At the MACE-MPA-0 (machine-learned potential) level, CuAgSb [I4/mmm, no. 139] shows a cell volume per atom of 19.3 Å³ per atom.
According to DFT (PBEsol), Zn2CaTeO6 [R3, no. 146] has a cell volume per atom of 11.8 Å³ per atom.
At the HSE06 hybrid DFT level, GaAl5Si6P6 [Cm, no. 8] shows a cell volume per atom of 20.4 Å³ per atom.
At the r2SCAN meta-GGA level, Ca2PbSrBa4Se6S2 [P1, no. 1] shows a cell volume per atom of 31.5 Å³ per atom.
According to DFT (PBEsol), Nb4VMo3Cr16 [P-43m] has a cell volume per atom of 13.0 Å³ per atom.
At the HSE06+D3 level, Ga3InSe3S [Pm, no. 6] shows a cell volume per atom of 25.5 Å³ per atom.
According to DFT (PBEsol), Ge2SbTe4 [C2/m] has a cell volume per atom of 29.5 Å³ per atom.
According to r2SCAN meta-GGA, Pd3NbZr4 [P4/mmm, no. 123] has a cell volume per atom of 18.9 Å³ per atom.